Compound, Case, Functional, Remark, Result
bare Cu(111), "reaction CH3S* + H2 → MeSH + H* at a full inhibitor layer of methanethiol (bound by MeSH → CH3S* + ½ H2; 6.1 per nm²), 1.48 nm² cell, gas at 10 Pa", transition-state theory on optB88-vdW//r2SCAN+rVV10, r2SCAN+rVV10 missed its lab check on layers' densities and losses; a higher saddle may lie on the way, "common logarithm of the net per-site reaction rate in s⁻¹ at 150 °C, competition from other reactions ignored -8.9; common logarithm of the net per-site reaction rate in s⁻¹ at 250 °C, competition from other reactions ignored -6.7; common logarithm of the net per-site reaction rate in s⁻¹ at 350 °C, competition from other reactions ignored -5.2; common logarithm of the net per-site reaction rate in s⁻¹ at 450 °C, competition from other reactions ignored -4.1"
pristine (100) surface of TiN, "reaction MoF6 → MoF5* + F* at a full inhibitor layer of bis(dimethylamino)dimethylsilane (bound by SiMe2(NMe2)2 → SiC4H12N* + C2H6N*; 1.1 per nm²), lateral cell area 1.78 nm², under 10 Pa of gas", transition-state theory on optB88-vdW//r2SCAN+rVV10, "not checked against measurements; from a constrained structure, not a true saddle; its electronic state is in doubt; with estimated vibrations", "common logarithm of the net per-site reaction rate in s⁻¹ at 250 °C, competition from other reactions ignored 4.2; common logarithm of the net per-site reaction rate in s⁻¹ at 400 °C, competition from other reactions ignored 4.1; common logarithm of the net per-site reaction rate in s⁻¹ at 550 °C, competition from other reactions ignored 4.1"
"OH/NH-covered β-Si3N4(0001), with 6.0 OH nm⁻² and 6.0 NH nm⁻²", "reaction O-[C4H12NSi]* + MoO2Cl2 → O-MoOCl2(O[C4H12NSi])* at a full inhibitor layer of bis(dimethylamino)dimethylsilane (bound by SiMe2(NMe2)2 + H* → SiC4H12N* + C2H7N; 2.0 per nm²), lateral cell area 1.50 nm², under 10 Pa of gas", transition-state theory on HSE06-D3(BJ)//r2SCAN+rVV10, "not checked against measurements; from a constrained structure, not a true saddle; the slab has a lower form; with estimated vibrations", "common logarithm of the net per-site reaction rate in s⁻¹ at 250 °C, competition from other reactions ignored -20.4; common logarithm of the net per-site reaction rate in s⁻¹ at 400 °C, competition from other reactions ignored -16.2; common logarithm of the net per-site reaction rate in s⁻¹ at 550 °C, competition from other reactions ignored -13.5"
W(110) (clean surface), "reaction MoO2Cl2 → MoOCl2* + O* at a full inhibitor layer of pyridine (bound by pyridine → C5H4N* + ½ H2; 4.7 per nm²), lateral cell area 1.48 nm², under 10 Pa of gas", transition-state theory on r2SCAN+rVV10, "not checked against measurements; from a constrained structure, not a true saddle; the adsorbed precursor is ionized, so this holds only at about one per cell; the inhibitors move aside, over an unknown barrier; the product can fall back, so it assumes a further step that takes 1 s; the rate leaves out the wait in a deeper state, so may be far too fast; the top may be a constrained point on the way into the layer; with estimated vibrations", "common logarithm of the net per-site reaction rate in s⁻¹ at 250 °C, competition from other reactions ignored 4.2; common logarithm of the net per-site reaction rate in s⁻¹ at 400 °C, competition from other reactions ignored 1.7; common logarithm of the net per-site reaction rate in s⁻¹ at 550 °C, competition from other reactions ignored -1.2"
non-crystalline SiO2 with 4.1 surface OH groups per square nanometer, "reaction O-H* + Hf(NMe2)4 → O-Hf(NMe2)3* + HNMe2 (Hf(NMe2)4 = tetrakis(dimethylamido)hafnium) at a full inhibitor layer of acetic acid (bound by AcOH + OH* → C2H3O2* + H2O; 3.4 per nm²), less one molecule per cell,, lateral cell area 1.45 nm², under 10 Pa of gas", transition-state theory on r2SCAN+rVV10, "not checked against measurements; from a constrained structure, not a true saddle; one patch of a glass that a learned potential made; the slab has a lower form; with estimated vibrations", "common logarithm of the net per-site reaction rate in s⁻¹ at 150 °C, competition from other reactions ignored 3.9; common logarithm of the net per-site reaction rate in s⁻¹ at 250 °C, competition from other reactions ignored 2.5; common logarithm of the net per-site reaction rate in s⁻¹ at 350 °C, competition from other reactions ignored 1.3"
non-crystalline TiO2 with 4.1 surface OH groups per square nanometer, "reaction O-H* + Ru(EtCp)2 → O-Ru(EtCp)* + EtCpH (Ru(EtCp)2 = bis(ethylcyclopentadienyl)ruthenium) at a full inhibitor layer of acetic acid (bound by AcOH + OH* → C2H3O2* + H2O; 4.1 per nm²), less one molecule per cell,, lateral cell area 1.46 nm², under 10 Pa of gas", transition-state theory on HSE06-D3(BJ)//r2SCAN+rVV10, not checked against measurements; an unconfirmed saddle; one patch of a glass that a learned potential made; the separated products may be too high; with estimated vibrations, "common logarithm of the net per-site reaction rate in s⁻¹ at 150 °C, competition from other reactions ignored -15.7; common logarithm of the net per-site reaction rate in s⁻¹ at 250 °C, competition from other reactions ignored -13.4; common logarithm of the net per-site reaction rate in s⁻¹ at 350 °C, competition from other reactions ignored -11.2"
bare Ru(0001), "reaction C2H5S* + H2 → EtSH + H* at a full inhibitor layer of ethanethiol (bound by EtSH → C2H5S* + ½ H2; 6.3 per nm²), 1.57 nm² cell, gas at 10 Pa", transition-state theory on rev-vdW-DF2//r2SCAN+rVV10, r2SCAN+rVV10 missed its lab check on layers' densities and losses; a lower path may exist; the loss may only thin the layer, "common logarithm of the net per-site reaction rate in s⁻¹ at 150 °C, competition from other reactions ignored -6.4; common logarithm of the net per-site reaction rate in s⁻¹ at 250 °C, competition from other reactions ignored -4.5; common logarithm of the net per-site reaction rate in s⁻¹ at 350 °C, competition from other reactions ignored -3.2; common logarithm of the net per-site reaction rate in s⁻¹ at 450 °C, competition from other reactions ignored -2.3"
non-crystalline Al2O3 with 7.2 surface OH groups per square nanometer, "reaction WF6 → WF5* + F* at a full inhibitor layer of bis(dimethylamino)dimethylsilane (bound by SiMe2(NMe2)2 + H* → SiC4H12N* + C2H7N; 1.8 per nm²), less one molecule per cell,, lateral cell area 1.11 nm², under 10 Pa of gas", transition-state theory on r2SCAN+rVV10, "not checked against measurements; from a constrained structure, not a true saddle; one patch of a glass that a learned potential made; other bonds change too; the product can fall back, so it assumes a further step that takes 1 s; the slab has a lower form; the top may be a constrained point on the way into the layer; with estimated vibrations", "common logarithm of the net per-site reaction rate in s⁻¹ at 250 °C, competition from other reactions ignored 1.5; common logarithm of the net per-site reaction rate in s⁻¹ at 400 °C, competition from other reactions ignored 0.7; common logarithm of the net per-site reaction rate in s⁻¹ at 550 °C, competition from other reactions ignored -1.6"
non-crystalline HfO2 with 6.7 surface OH groups per square nanometer, "reaction Hf(NEtMe)4 → HfC12H32N4(H)* (in which the surface's O-H bond parts, with what it took from the surface in brackets; Hf(NEtMe)4 = tetrakis(ethylmethylamido)hafnium) at a full inhibitor layer of butylphosphonic acid (bound by BuPO3H2 + OH* → PC4H10O3* + H2O; 3.3 per nm²), less one molecule per cell,, lateral cell area 1.19 nm², under 10 Pa of gas", transition-state theory on HSE06-D3(BJ)//r2SCAN+rVV10, "not checked against measurements; from a constrained structure, not a true saddle; one patch of a glass that a learned potential made; the product can fall back, so it assumes a further step that takes 1 s; with estimated vibrations", "common logarithm of the net per-site reaction rate in s⁻¹ at 150 °C, competition from other reactions ignored 1.5; common logarithm of the net per-site reaction rate in s⁻¹ at 250 °C, competition from other reactions ignored -2.1; common logarithm of the net per-site reaction rate in s⁻¹ at 350 °C, competition from other reactions ignored -5.1"
OH-terminated a-WO3 (4.1 OH/nm²) as a model for tungsten native oxide, "reaction [C4H9O3P]H* + MoCl5 → [C4H9O3P]MoCl4* + HCl at a full inhibitor layer of butylphosphonic acid (bound by BuPO3H2 + OH* → PC4H10O3* + H2O; 1.4 per nm²), less one molecule per cell,, lateral cell area 1.46 nm², under 10 Pa of gas", transition-state theory on HSE06-D3(BJ)//r2SCAN+rVV10, "not checked against measurements; from a constrained structure, not a true saddle; one patch of a glass that a learned potential made; the true top may be higher; with estimated vibrations", "common logarithm of the net per-site reaction rate in s⁻¹ at 250 °C, competition from other reactions ignored 4.1; common logarithm of the net per-site reaction rate in s⁻¹ at 400 °C, competition from other reactions ignored 3.7; common logarithm of the net per-site reaction rate in s⁻¹ at 550 °C, competition from other reactions ignored 3.1"
Mo(110) (clean surface), "reaction [C6H17N2Si]* + Mo(NMe2)4 → NMe2* + [C6H17N2Si]Mo(NMe2)3* (Mo(NMe2)4 = tetrakis(dimethylamido)molybdenum) at a full inhibitor layer of bis(dimethylamino)dimethylsilane (bound by SiMe2(NMe2)2 → SiC6H17N2* + ½ H2; 2.0 per nm²), lateral cell area 1.54 nm², under 10 Pa of gas", transition-state theory on optB88-vdW//r2SCAN+rVV10, "not checked against measurements; a structure isn't fully relaxed; from a constrained structure, not a true saddle; its electronic state is in doubt; the final products' energy is unknown; with estimated vibrations", "common logarithm of the net per-site reaction rate in s⁻¹ at 150 °C, competition from other reactions ignored -40.9; common logarithm of the net per-site reaction rate in s⁻¹ at 250 °C, competition from other reactions ignored -34.1; common logarithm of the net per-site reaction rate in s⁻¹ at 350 °C, competition from other reactions ignored -29.5"
Si0.5Ge0.5(100)-(2×1):Cl (1 Cl per dimer atom), "reaction Cl* + AsH3 → AsH2* + HCl, lateral cell area 1.22 nm², under 10 Pa of gas", transition-state theory on rev-vdW-DF2//r2SCAN+rVV10, this method missed its lab check on sticking probabilities; one random arrangement of the alloy, "common logarithm of the net per-site reaction rate in s⁻¹ at 150 °C, competition from other reactions ignored -9.3; common logarithm of the net per-site reaction rate in s⁻¹ at 250 °C, competition from other reactions ignored -7.3; common logarithm of the net per-site reaction rate in s⁻¹ at 350 °C, competition from other reactions ignored -5.9; common logarithm of the net per-site reaction rate in s⁻¹ at 450 °C, competition from other reactions ignored -4.9"
non-crystalline Ta2O5 with 4.7 surface OH groups per square nanometer, "reaction O-H* + Hf(NMe2)4 → O-Hf(NMe2)3* + HNMe2 (Hf(NMe2)4 = tetrakis(dimethylamido)hafnium) at a full inhibitor layer of (dimethylamino)trimethylsilane (bound by SiMe3(NMe2) + H* → SiC3H9* + C2H7N; 3.9 per nm²), less one molecule per cell,, lateral cell area 1.27 nm², under 10 Pa of gas", transition-state theory on r2SCAN+rVV10, not checked against measurements; an unconfirmed saddle; one patch of a glass that a learned potential made; the slab has a lower form; with estimated vibrations, "common logarithm of the net per-site reaction rate in s⁻¹ at 150 °C, competition from other reactions ignored -2.6; common logarithm of the net per-site reaction rate in s⁻¹ at 250 °C, competition from other reactions ignored -3.1; common logarithm of the net per-site reaction rate in s⁻¹ at 350 °C, competition from other reactions ignored -3.5"
"monoclinic ZrO2(-111), hydroxylated (4.5 bridging OH per nm²)", "reaction Ru(tmm)(CO)3 → Ru(tmm)(CO)2* + CO (Ru(tmm)(CO)3 = tricarbonyl(trimethylenemethane)ruthenium) at a full inhibitor layer of (dimethylamino)trimethylsilane (bound by SiMe3(NMe2) + H* → SiC3H9* + C2H7N; 3.0 per nm²), less one molecule per cell,, lateral cell area 1.33 nm², under 10 Pa of gas", transition-state theory on ωB97M-V//r2SCAN+rVV10, not checked against measurements; an unconfirmed saddle; with estimated vibrations, "common logarithm of the net per-site reaction rate in s⁻¹ at 150 °C, competition from other reactions ignored -11.4; common logarithm of the net per-site reaction rate in s⁻¹ at 250 °C, competition from other reactions ignored -9.4; common logarithm of the net per-site reaction rate in s⁻¹ at 350 °C, competition from other reactions ignored -8.0"